Calculations on Rh2CuGa4 (R-3m) with r2SCAN yield a heat of formation of -0.46 eV per atom.
With HSE06, we obtain for cubic Ga$_3$Ho (No. 221) (remark: 4f levels left out) a calculated band gap E$_g$ of 0.00 eV.
With r2SCAN, we obtain for cubic Zn$_2$Fe$_3$B (No. 213) (remark: the magnetic order is undecided) a maximum on-site magnetic moment of 2.40 Bohr magnetons, a μ$_{0M}$ of 1.20 T and an abs((N_↑ − N_↓)/(N_↑ + N_↓)) at E$_F$ of 24 %.
With r2SCAN, we obtain for monoclinic Re$_2$WBa$_2$O$_{12}$ (No. 15) a mean atomic volume of 18.0 Å3/atom.